compound & method & result \\
\hline
Zr (0001) deposited on NbSi2 (0001) & r²SCAN+rVV10 & equilibrium interfacial distance d_0 2.27 angstrom \\
Bi in Al at 700 K & r²SCAN & Gibbs free energy of grain boundary segregation -1.057 eV; E_seg,min -1.462 eV; ΔV per solute atom 19.252 Å³ \\